First-principles data

Crystal & Symmetry & System & Functional & Remark & Result \\
\hline
monoclinic Ga$_{2}$O$_{3}$ & - & substitutional Al impurity at the Ga site next to a native Ga interstitial (Al$_{\mathrm{Ga}}$–Ga$_{\mathrm{i}}$) & PBE0 & - & pairing energy (Al$_{\mathrm{Ga}}$[0] + Ga$_{\mathrm{i}}$[+3] -> (Al$_{\mathrm{Ga}}$–Ga$_{\mathrm{i}}$)[+3], isolated defects minus complex) 0.10 eV; pairing energy (Al$_{\mathrm{Ga}}$[0] + Ga$_{\mathrm{i}}$[+1] -> (Al$_{\mathrm{Ga}}$–Ga$_{\mathrm{i}}$)[+1], isolated defects minus complex) -0.03 eV \\
Ag$_{2}$PbOsCl$_{8}$ & P2/m & - & r2SCAN+rVV10 & - & exfoliation energy per unit area 15.5 meV Å⁻²; exfoliation energy E$_{exf}$ 69 meV/atom; N(E$_{F}$) of the monolayer 0.26 per eV per atom; Φ$_{monolayer}$ 6.22 eV \\
Sr$_{4}$BiI$_{5}$ & C2/m & substitutional C impurity at the Bi site (C$_{\mathrm{Bi}}$) & r2SCAN+rVV10 with HSE06 band edges & further charges may be stable & zero-phonon line for electron capture in charge state 0 1.19 eV; lattice reorganization energy λ (e⁻ capture, initial q = 0) 0.41 eV; average vibrational quantum for electron capture by a centre of charge 0 14 meV; lower limit on the Huang–Rhys factor for electron capture by a center of charge 0 28.7; classical NMP barrier (e⁻ capture, initial charge state 0) 0.38 eV; PL band maximum ħω_max for radiative capture of a CBM electron in charge state 0 0.78 eV \\
CaAl$_{4}$(112) slab & I4/mmm & top layer Al, then CaAl$_{2}$ & r2SCAN meta-GGA & - & outward displacement of the outermost Al atoms relative to the slab centre -0.06 Å \\
Y$_{7}$ScO$_{12}$(110) slab & C2/c & top layer YO$_{2}$, then Sc$_{2}$O$_{2}$ and, on the other side, top layer YO$_{3}$, then Y$_{2}$O$_{3}$ & r2SCAN meta-GGA & - & averaged surface energy E$_{surf}$ 1.32 J m⁻²; filled surface-state position with respect to the VB maximum 0.40 eV; unoccupied surface-state position below the conduction band edge 0.69 eV; average tensile surface stress (τ$_{11}$ + τ$_{22}$)/2 0.2 N/m \\
Ba$_{5}$Bi$_{2}$O$_{9}$(O$_{2}$) & C2 & (001) surface, top layer a half layer of O, then Ba, O and O, from the bulk band edges & r2SCAN meta-GGA & - & ionization energy 3.22 eV \\
YNi$_{2}$P$_{2}$(101) slab & I4/mmm & top layer P, then Ni & r2SCAN meta-GGA & - & direction-averaged surface stress (tensile positive) 1.4 N/m \\
walstromite (BaCa$_{2}$Si$_{3}$O$_{9}$) & - & missing O atom (V$_{\mathrm{O}}$), site 2i at 0.23 0.6 0.88, in the growth that favours it most & r2SCAN with HSE06 band edges & further charges may be stable & midgap formation energy 1.09 eV \\
MnCoB3 & Cmcm & (010) surface, ending in Co over B & r2SCAN meta-GGA & - & direction-averaged surface stress (tensile positive) 3.7 N/m \\
B4 ZnO & - & substitutional Mg impurity at the Zn site next to a missing O atom (Mg$_{\mathrm{Zn}}$–V$_{\mathrm{O}}$) & HSE06 hybrid DFT & shallow levels aren't counted & highest stable charge state 2 e; lowest stable charge state 0 e \\
LaInS3 & Pnma & interstitial H & HSE06 hybrid DFT & - & ε(+1/-1) − E$_{v}$ 1.68 eV; E$_{c}$ − ε(+1/-1) 0.11 eV \\
K$_{2}$LiGaF$_{6}$ & Fm$\bar{3}$m & missing Li atom (V$_{\mathrm{Li}}$) & r2SCAN with HSE06 band edges & further charges may be stable & zero-phonon line for electron capture in charge state 0 6.59 eV; lattice reorganization energy λ (e⁻ capture, initial q = 0) 2.61 eV; average vibrational quantum for electron capture by a centre of charge 0 51 meV; lower limit on the Huang–Rhys factor for electron capture by a center of charge 0 51.2; classical NMP barrier (e⁻ capture, initial charge state 0) 1.51 eV; PL band maximum ħω_max for radiative capture of a CBM electron in charge state 0 3.98 eV \\
alpha-quartz SiO2 & P3221 & C on O's site next to S on O's site & r2SCAN meta-GGA & C_O–S_O(-1) has rearranged away from the named sites & acceptor ionization energy (0/-1) 3.79 eV \\
Y$_{3}$SiS$_{2}$(001) slab & Immm & top layer YS, then YSi & r2SCAN meta-GGA & - & E$_{surf}$ 1.05 J m⁻² \\
CuHg$_{2}$GaSe$_{4}$ & I$\bar{4}$ & V$_{\mathrm{Cu}}$ migration, path: the easiest that leads in all three directions & r2SCAN+rVV10 on a learned potential's paths & - & migration energy for three-dimensional diffusion on the ion's own sublattice alone 1.26 eV \\
normal spinel MgIn$_{2}$S$_{4}$ & - & H in an interstitial position (H$_{\mathrm{i}}$), in the growth that favours it most & r2SCAN with HSE06 band edges & - & midgap formation energy 1.09 eV \\
w-BN(21$\bar{3}$0) slab & - & top layer BN, then BN, from the bulk band edges & r2SCAN meta-GGA & - & ionization energy 6.65 eV \\
zincblende InP & - & Ti hopping between interstitial positions, net charge +4 & RPA+ on r2SCAN's orbitals & - & E$_{m}$ (3D) 2.18 eV \\
Fe$_{2}$BP$_{3}$O$_{12}$ & P6$_{3}$/m & neutral missing Fe atom (V$_{\mathrm{Fe}}$), Fe-rich & r2SCAN+U & - & E$_{f}$ 9.84 eV \\
YCo2AsN & Cmcm & (100) surface, ending in YCo2AsN over YCo2AsN & r2SCAN meta-GGA & - & direction-averaged surface stress (tensile positive) 0.4 N/m \\
LiCaUF8 & #82 & (101) surface plane, top layer Li, then F, from the bulk band edges & r2SCAN+U & - & ionization energy 6.27 eV \\
Sr$_{2}$Bi$_{3}$(100) slab & Pnna & top layer a half layer of Bi, then 2 Bi & r2SCAN+rVV10 & - & work function φ 4.30 eV \\
CaBi$_{2}$HfO$_{6}$ & R3 & substitutional Cr impurity at the Hf site (Cr$_{\mathrm{Hf}}$) & HSE06 hybrid DFT & further charges may be stable & ε(+2/+1) − E$_{v}$ 0.86 eV; E$_{c}$ − ε(+2/+1) 3.43 eV; ε(+1/0) − E$_{v}$ 0.99 eV; donor ionization energy (+1/0) 3.29 eV; acceptor ionization energy (0/-1) 1.23 eV; E$_{c}$ − ε(0/-1) 3.06 eV \\
BaMnSbF & P4/nmm & (100) surface, ending in BaMnSbF over BaMnSbF & r2SCAN+rVV10 & - & outward displacement of the outermost Ba atoms relative to the slab centre -0.14 Å; outward displacement of the outermost Mn atoms relative to the slab centre -0.36 Å; outward displacement of the outermost Sb atoms relative to the slab centre 0.10 Å; outward displacement of the outermost F atoms relative to the slab centre -0.07 Å \\
β-BeO & - & missing O atom (V$_{\mathrm{O}}$), in the growth that favours it most & r2SCAN with HSE06 band edges & further charges may be stable & formation energy E$_{f}$ of the defect with charge +2 for a Fermi level at the top of the valence band -5.99 eV; formation energy E$_{f}$ of the defect with charge +1 for a Fermi level at the top of the valence band -2.17 eV; formation energy E$_{f}$ of the defect with charge 0 for a Fermi level at the top of the valence band 1.93 eV; formation energy E$_{f}$ of the defect with charge -1 for a Fermi level at the top of the valence band 10.25 eV; formation energy E$_{f}$ of the defect with charge -2 for a Fermi level at the top of the valence band 18.11 eV \\
BaLa$_{2}$S$_{4}$(001) slab & Pnma & top layer S, then S and Ba & r2SCAN+rVV10 & - & outward displacement of the outermost S atoms relative to the slab centre -0.18 Å \\
SrHg$_{3}$(0001) slab & P6$_{3}$/mmc & top layer SrHg$_{3}$, then SrHg$_{3}$ & r2SCAN meta-GGA & - & work function φ 3.52 eV \\
wurtzite AlN & - & substitutional Ca impurity at the Al site next to a substitutional Si impurity at the Al site (Ca$_{\mathrm{Al}}$–Si$_{\mathrm{Al}}$) & r2SCAN meta-GGA & - & ε(+2/+1) − E$_{v}$ -0.39 eV; ε(+1/0) − E$_{v}$ 0.25 eV \\
double perovskite Ba$_{2}$ZnMoO$_{6}$ & - & - & r2SCAN with HSE06 band edges & only lower bounds & p-type pinning level above the valence band edge 1.99 eV; n-type doping limit below the CBM -0.10 eV \\
Ge(SeO$_{3}$)$_{2}$(011) slab & P2$_{1}$/c & top layer O, then Se and O, from the bulk band edges & HSE06 hybrid DFT & - & ionization energy 8.66 eV \\
Ti$_{2}$Ir(110) slab & I4/mmm & top layer Ti$_{2}$Ir, then Ti$_{2}$Ir & r2SCAN meta-GGA & - & E$_{surf}$ 2.30 J m⁻² \\
CaAg4 & I4/m & (121) surface, ending in CaAg4 over CaAg4 & r2SCAN meta-GGA & - & direction-averaged surface stress (tensile positive) 1.0 N/m \\